Simulation summary

With r2SCAN+rVV10, we obtain for w-Al<sub>0.67</sub>Sc<sub>0.33</sub>N with 18.8% Si and 6.25% compensating vacancies on the cation sublattice (cell and ions relaxed to zero stress, single Al<sub>20</sub>Sc<sub>16</sub>Si<sub>9</sub>N<sub>48</sub> SQS cell) (remark: this method missed its lab check) an ε∞ (E ⊥ c) of 5.08 and an ε<sub>∞</sub> parallel to c of 5.24. Calculations on the reaction Cu(acac)2 → Cu(acac)* + acac* (dissociative adsorption) on Rh(111) surface, no adsorbates or surface termination groups (surface cell area 0.99 nm²) with RPBE//r2SCAN+rVV10 (remark: not checked against measurements; its electronic state is in doubt; r2SCAN+rVV10's magnetism here may be an artefact) yield a reaction energy with the separated reactants as the zero of energy, to the product of 0.70 eV. With r2SCAN+rVV10//rev-vdW-DF2, we obtain for the reaction Ru(hfac)2(CO)2* → Ru(CF3C(O)CC(CF3)O)(hfac)(CO)2* + H* on Ru(0001) (hfac: hexafluoroacetylacetonate) (remark: the same calculation in rev-vdW-DF2 missed its lab check) an activation energy from the adsorbed reactant of 1.27 eV and an E<sub>a</sub>,app (from the gas-phase reactant) of -3.19 eV. Calculations on an O atom (bonded to 3 Ga; 2.52 Å from the defect) at interstitial H (charge -1; as H on metal; nearest metals Ga at 1.5 Å, Ga at 2.1 Å, In at 2.8 Å, Ga at 2.8 Å and In at 2.9 Å) in amorphous indium-gallium oxide (1:2 In:Ga) with r2SCAN (remark: such values missed their lab check; a learned potential made the glass; usually not the lowest form at this charge) yield a ¹⁷O quadrupole coupling constant (C_Q) of 5.00 MHz and a η<sub>Q</sub> of 0.47. With rev-vdW-DF2, we obtain for Pt in place of one Si atom 0.6 Å below the Ni-terminated δ-Ni2Si(100) surface (axes b < a < c) a Δz of Pt from the topmost clean-surface atoms (positive outward) of -0.86 Å, a distance of Pt from the ideal lattice position of 0.26 Å, a Pt–Ni nearest-neighbour distance of 2.39 Å, a net charge on platinum (Bader partitioning) of -0.54 e and a max. host atom displacement of 0.17 Å. Calculations on gaseous Zn(NEt2)2 (name: bis(diethylamido)zinc) with B2GP-PLYP-D3(BJ)//ωB97X-D3(BJ) (remark: not checked against measurements; the ion is at best metastable) yield an adiabatic electron affinity (EA_a) of -0.27 eV and a negative-ion vertical detachment energy of 0.95 eV. With HSE06, we obtain for the Co<sub>In</sub> defect in bixbyite In<sub>2</sub>O<sub>3</sub> in Ia-3, cubic (energetically preferred configuration in each charge state) (remark: the supercell may bias an open shell's anisotropy; not checked against measurements) a minimum dE_f/dε over defect orientations for biaxial tensile strain in the (001) plane, q = -1, E<sub>F</sub> at the VBM of 34 meV/%, a (dE_f/dε_∥)_max over orientations, (001) biaxial strain, tension positive, q = -1, E<sub>F</sub> = E<sub>VBM</sub> of 37 meV/%, a minimum ∂E<sub>form</sub>/∂ε over orientations, uniaxial tension along [110] with lateral relaxation, charge state -1, Fermi level at E<sub>v</sub> of 12 meV/% and a strain coefficient of the formation energy (tension positive) for uniaxial loading along [110] with free lateral relaxation, most positive over orientations, charge -1, Fermi level at E<sub>V</sub> of 14 meV/%. With r2SCAN-D4//PBE0-D3(BJ), we obtain for the gas-phase reaction SiH3N(C(CH3)(NCH3))(CH3) → SiHN(C(CH3)(NCH3))(CH3) + H2 (remark: the same calculation in ωB97M-V missed its lab check on main-group barriers) a single-step activation enthalpy at 298 K of 212.7 kJ mol⁻¹. Calculations on atomic H adsorbed on amorphous Si3N4 with 4.3 F and 4.3 NH per nm² (coverage 0.86 per nm²) with r2SCAN+rVV10 (remark: one small patch, and a learned potential made the glass; the surface is metastable, as it has a lower form) yield a deformation energy of the surface of 2.14 eV, an interaction energy between the distorted adsorbate and distorted surface of -2.90 eV, a nonlocal correlation contribution to the adsorption energy (dispersion) of -0.04 eV, an adsorption ΔZPE of 0.34 eV and a highest harmonic ν̃ of the adsorbate of 3311 cm⁻¹. With PW6B95-D3(BJ)//ωB97X-D3(BJ), we obtain for the pre-reaction complex of the gas-phase insertion NbF<sub>5</sub> + SiCl<sub>2</sub> → Nb(SiCl<sub>2</sub>F)F<sub>4</sub> (singlet spin state) (remark: not checked against measurements) a relative enthalpy at 298 K (vs. separated reactants) of -62.5 kJ mol⁻¹. With PBE0-D3(BJ), we obtain for gaseous SiH3(StBu) a dipole moment of 1.80 D, a HOMO level of -6.87 eV, a calculated ε<sub>LUMO</sub> − ε<sub>HOMO</sub> of 6.63 eV, a ZPVE of 390.0 kJ mol⁻¹, a standard absolute molar entropy, 298 K of 388 J/(mol K) and a harmonic wavenumber of the strongest infrared band of 910 cm⁻¹. With CCSD(T)//ωB97X-D3(BJ), we obtain for Y–OH bond cleavage in gas-phase Y(OH) (remark: not checked against measurements; an atom's spin-orbit lowering may be too small) a BDE(0 K) of 5.74 eV.